Simulation summary

Ra2GdUO6 [Fm-3m] was studied in r2SCAN+U, where its volume per atom equals 17.5 Å3/atom.
Within r2SCAN, tetragonal Ta<sub>2</sub>Ni<sub>9</sub>Sn intermetallic [P4/mmm] is found to have a magnetization M of 0.08 μB/atom.
NaLiMn2F6 [R3] was studied in HSE06, where its computed minimum direct band gap equals 5.36 eV.
hexagonal MgPd<sub>3</sub> intermetallic [P6<sub>3</sub>/mmc] was studied in r2SCAN, where its magnetization M equals 0.04 μB/atom.
Within r2SCAN+rVV10, trigonal HfSnBr<sub>6</sub> (hafnium tin bromide) [P-31c] is found to have a valence-band separation E<sub>v1</sub> − E<sub>v2</sub> of 0.00 eV.
tetragonal CrPt<sub>12</sub>Cu<sub>3</sub> intermetallic [P4/mmm] was studied in r2SCAN, where its elastic stiffness C11 equals 323 GPa, its elastic stiffness C12 equals 200 GPa, its elastic stiffness C13 equals 206 GPa, its elastic stiffness C33 equals 317 GPa, its elastic stiffness C44 equals 102 GPa and its elastic stiffness C66 equals 99.5 GPa.
Within r2SCAN, Zr5Ge4 [P63/mcm] is found to have an absorptive part of the interband relative permittivity at 0.5 eV of 39, an absorptive part of the interband relative permittivity at 0.75 eV of 26, an absorptive part of the interband relative permittivity at 1 eV of 26, an absorptive part of the interband relative permittivity at 1.25 eV of 22, an absorptive part of the interband relative permittivity at 1.5 eV of 20 and an absorptive part of the interband relative permittivity at 2 eV of 22.
Within r2SCAN, orthorhombic Mg<sub>2</sub>RhAg<sub>2</sub> intermetallic [Cmmm] is found to have an optical dielectric constant (real part, 633 nm) of -11 and an ε<sub>2</sub> at 633 nm of 13.
tetragonal Th<sub>8</sub>Al<sub>4</sub>H<sub>11</sub> (thorium aluminum hydride) [P-42m] was studied in r2SCAN, where its Th 6d partial density of states at the Fermi level per eV per Th atom equals 0.43, its Th 5f partial density of states at the Fermi level per eV per Th atom equals 0.18, its Al 3p partial density of states at the Fermi level per eV per Al atom equals 0.17 and its H 1s partial density of states at the Fermi level per eV per H atom equals 0.009.
ZrTiSbAs [P63mc] was studied in r2SCAN, where its computed energy gap equals 0.00 eV.
Within r2SCAN, orthorhombic Pd<sub>5</sub>Zn<sub>3</sub> intermetallic [Cmmm] is found to have an absorptive part of the interband relative permittivity at 3 eV of 10 and an absorptive part of the interband relative permittivity at 5 eV of 5.2.
Within r2SCAN, Tl2CuF4 [I4/mmm] is found to have a CBM effective mass of 4.40 m0.
Within r2SCAN, tetragonal Y<sub>2</sub>NiPtC (yttrium nickel platinum carbide) [P4/mmm] is found to have an elastic stiffness C11 of 225 GPa, an elastic stiffness C12 of 66.2 GPa, an elastic stiffness C13 of 66.3 GPa, an elastic stiffness C33 of 324 GPa, an elastic stiffness C44 of 36.8 GPa and an elastic stiffness C66 of 54.8 GPa.
monoclinic gadolinium oxyhydroxide (GdO(OH)) [P2<sub>1</sub>/m] was studied in r2SCAN, where its DOS effective mass m<sub>d</sub>* of the conduction band equals 0.62 m0, its conduction band effective density of states N<sub>c</sub> at 300 K equals 1.2e+19 cm⁻³, its ΔE to next CB (same spin) equals 0.41 eV, its m<sub>h</sub> equals 2.2 m0, its hole density-of-states effective mass equals 2.7 m0 and its effective density of states in the valence band at 300 K equals 1.1e+20 cm⁻³.
Within r2SCAN, Na4MgCdPb2 [P-6m2] is found to have a distance between the nearest cadmium and lead atoms of 2.94 Å, a distance between the nearest magnesium and lead atoms of 2.94 Å and a distance between the nearest sodium and lead atoms of 3.36 Å.
Within r2SCAN, monoclinic Cu<sub>2</sub>UO<sub>10</sub>As<sub>2</sub> [C2/m] is found to have a distance between the nearest arsenic and oxygen atoms of 1.66 Å, a distance between the nearest uranium and oxygen atoms of 1.81 Å and a distance between the nearest copper and oxygen atoms of 1.96 Å.